| Crystal | Space group | System | Method | H adsorption energy at an anion site [eV] |
|---|---|---|---|---|
| SrMo$_2$O$_4$(AsO$_4$)$_2$(010) surface | No. 14 | - | r2SCAN meta-GGA | -0.54 |
| Li3Mn3Ti2O10 | P-1 | (11-2) surface | r2SCAN+U | -2.00 |
| NiV$_2$O$_6$(010) surface | No. 2 | on: anion | r2SCAN+U | -0.41 |
| zircon-type LuVO4 | I41/amd | (100) surface, on: anion | r2SCAN meta-GGA | 0.19 |